Calculated properties

Q: What does RPBE//rev-vdW-DF2 give for the reaction Ru(EtCp)(dmpd)* → Ru(dmpd)* + (EtCp)* on Ru(0001) precovered with 7.5 CO per nm² (1.59 nm² cell, dmpd: 2,4-dimethylpentadienyl) (remark: a lower path may have been missed; any barrier to entering the layer is left out; the saddle is mainly another motion than the bond's breaking)?
A: The E_a,app (from the gas-phase reactant) is 2.69 eV.

Task: estimate the rev-vdW-DF2 result for the reaction Ir(CH2CHCHCH2)(Cp)* → Ir(CH2CHCHCH2)* + (Cp)* on Ir(111) precovered with 1.9 (Cp) per nm² (1.61 nm² cell) (remark: this method missed its lab check on clean surfaces' barriers; the layer has a lower arrangement that the search missed; any barrier to entering the layer is left out; DFT didn't follow the whole path).
Answer: E_a,app (from the gas-phase reactant) 0.18 eV

Q: What does RPBE//rev-vdW-DF2 give for the reaction HCOOH* → CHOH* + O* on Mo(110) precovered with 1.7 C6H6 per nm² (1.75 nm² cell) (remark: the barrier may be too high, as the path starts above the reactants' lowest state; any barrier to entering the layer is left out)?
A: The E_a,app (from the gas-phase reactant) is -0.17 eV.